α-VIr (Cmmm), +1.2% uniaxial strain along [010] / SG4 / mean density of states in a window of roughly ±0.2 eV centred on EF 0.700 states/eV per atom / mean Fermi speed 2.632 10⁵ m/s / elastic strain energy 1.575 meV/atom / uniaxial stress (tension positive) 3.283 GPa
Pt2Al (Fm-3m, No. 225) / HSE12s / mean density of states in a window of roughly ±0.2 eV centred on EF 0.249 states/eV per atom / mean Fermi speed 11.86 10⁵ m/s